Simulation summary

amorphous InGaZnO4 generated with a cooling rate of 270 K/ps, Ga atom (neighbours O at 1.84, 1.91 and 1.96 Å; H at 1.56 Å; nearest metal Zn at 3.02 Å; 1.56 Å from the defect) at interstitial H (charge -1; as H on metal; nearest metals Ga at 1.6 Å, Zn at 2.5 Å, Zn at 2.8 Å, Ga at 3.1 Å and Ga at 3.2 Å) / r2SCAN (remark: such values missed their lab check; a learned potential made the glass; usually not the lowest form at this charge) / C_Q (e²qQ/h) of ⁷¹Ga -29.3 MHz / asymmetry ηQ of the quadrupole coupling tensor 0.18